crystal; case; functional; remark; result
InGaZnO₄ (amorphous, quench rate = 270 K/ps); "O atom (bonded to 1 In, 1 Ga and 2 Zn; 3.85 Å from the defect) at interstitial H (charge -1; as H on metal; nearest metals Zn at 1.7 Å, In at 1.9 Å, Zn at 2.6 Å, Ga at 2.8 Å and Ga at 3.0 Å)"; DFT-r2SCAN; "not checked against measurements; a learned potential made the glass; usually not the lowest form at this charge; without the cell's charged background, about 0.2 eV higher per unit of positive charge; with the core hole its sign may differ"; "O 1s BE shift (initial state only) vs. mean O BE of the defect-free film -0.30 eV; change in the atom's initial-state O 1s binding energy on introducing the defect -0.03 eV"
(101)-oriented α-cristobalite SiO₂ with a single-silanol surface concentration of 4.9 × 10¹⁴ cm⁻²; intact adsorbed HfF4, θ = 0.61 nm⁻²; r2SCAN on r2SCAN+rVV10 geometries; -; vacuum-level shift upon adsorption (vs. the adsorbate-free surface) 0.58 eV